Calculated properties

orthorhombic W$_{7}$Ag(010) slab in Cmmm, No. 65, 11.1 Å thick film; vdW-DF3-opt1; work function: 4.94 eV